DFT results

| formula | case | theory | remark | ferroelectric switching energy barrier [meV per formula unit] |
|---|---|---|---|---|
| polar o-Hf0.5Zr0.5O2 with 6.25% of the cations replaced by Lu and 1.56% of the O sites left vacant as compensation | (111)-oriented film at 0% biaxial strain, single Hf15Zr15Lu2O63 special quasirandom structure, lowest unconstrained polarization-switching path found for 32 formula units | r2SCAN+rVV10 | not checked against measurements; its saddle is one of uniform reversal | 42.7 |